- interstitial oxygen close to the interface of o-Hf0.5Zr0.5O2(100) with amorphous SiO2, 0.5 Å into the amorphous SiO2 from interface 2, bonded to 1 O + 1 Zr at charge 0, bonded to 1 Hf + 1 Si + 1 Zr at charge -2: HISS (remark: one site in one model; a metastable level in HSE06; the defect moves or rebonds away from this site; the same calculation in HSE06 missed its lab check) transition level above valence band of orthorhombic Hf0.5Zr0.5O2 (0/-1) 2.18 eV, transition level above valence band of orthorhombic Hf0.5Zr0.5O2 (-1/-2) 2.26 eV
- GaAs(110) fully covered with Ga–OH and As–H groups (one adsorbate per top-layer Ga or As), band of the O-H stretch of hydrogen-bonded OH bonded to Ga (one mode per cell) at the reacting site after the step O-H* + MoO2Cl2 → O-MoO2Cl* + HCl, 1.4 nm² cell: r2SCAN+rVV10 (remark: not checked against measurements; the product may have lower forms) infrared intensity (per cell, field normal to the surface) 59 km/mol
- H-covered Ru(0001) (θ = 1 ML, fcc sites), Ga atom (bonded to 3 Cl, and to Ru of the surface) of intact adsorbed GaCl3, coverage 0.99 per nm²: r2SCAN+rVV10 shortest bond length Ga-Cl 2.17 Å, longest bond length Ga-Cl 2.18 Å, bond length Ga-Ru (to the surface) 2.74 Å, height above the adsorbate-free surface's top heavy atom 2.8 Å
- hydroxylated hexagonal La2O3(0001), with 10.0 OH per nm², etch step *La + *OH + HF(g) → *La-F + H2O(g) (HF turning OH into H2O), 1.20 nm² cell: RPBE//r2SCAN+rVV10 (remark: not checked against measurements; a better way to the gas may need less; the surface has many forms, and lower ones may exist; the surface is metastable, as it has a lower form) desorption energy of the gaseous product 0.09 eV
- cubic Y2O3 in Ia-3, Si on Y's site next to Zr on Y's site, charge +1, spin 1/2, on the Y site with 6 O at a mean 2.28 Å and the Y site with 6 O at a mean 2.28 Å, about C1 symmetry, nucleus: Y with 6 O at 2.21 to 2.66 Å, 3.98 Å from the atom with the most spin: r2SCAN on HSE06 geometries (remark: hardly checked against measurements for such a metal; this charge is never the stable one; the isotropic part lacks core polarization) isotropic ⁸⁹Y hyperfine coupling a -34.4 MHz, axial ⁸⁹Y hyperfine coupling b (A∥ = a + 2b) -3.50 MHz
- zirconium oxide (ZrO2) in P42/nmc, (101) slab, tetragonal structure, 17.8 Å slab, cut between atomic planes 1.17 Å apart, with O outermost on both sides, reconstructed in a cell of 3.60 × 12.70 Å, for the O atom 1.57 Å below the outermost atom: r2SCAN meta-GGA Bader charge -1.33 e, shortest O-Zr distance 1.992 Å
- the reaction Al(N(CH3)2)3F* → Al(N(CH3)2)3* + F* on Al-terminated D023-ZrAl3(110): harmonic transition-state theory on RPBE//rev-vdW-DF2 log10 of the forward rate constant in s⁻¹ (200 °C) 10.4, log10 of the forward rate constant in s⁻¹ (300 °C) 11.0, log10 of the forward rate constant in s⁻¹ (400 °C) 11.5, log10 of the backward rate constant in s⁻¹ (300 °C, per site at unit coverages) 6.4
- NbI5 + SiHCl3 → Nb(SiCl3)I4 + HI (silylation, gas phase): PW6B95-D3(BJ)//ωB97X-D3(BJ) (remark: not checked against measurements) activation enthalpy at 298 K (from separated reactants, singlet path) 82.9 kJ/mol